Computed values

Crystal  Symmetry  System  Functional  Mean electron effective mass [m_e]
hexagonal LiCuF2  P6_3/mmc, No. 194  -  PBEsol  0.87
orthorhombic Cd2MgZnSeTe3  Pmm2, No. 25  2/2 superlattice  GLLB-SC  0.12
monoclinic AlGaP2O8  C2, No. 5  1/1 superlattice  PBE  0.58
calcite-type aluminium orthoborate  -  -  PBEsol  0.94
tetragonal SnSi2GeO8  P-4m2, No. 115  2/2 superlattice  LDA  0.83
hexagonal RbNaLi2Se4  P-6m2, No. 187  3/3 superlattice  PBE+D3(BJ)  0.49
HfCl4  P2/c  -  r2SCAN  2.55
tetragonal Cs2Na2TeS  P4mm, No. 99  1/1 superlattice  PBEsol  0.24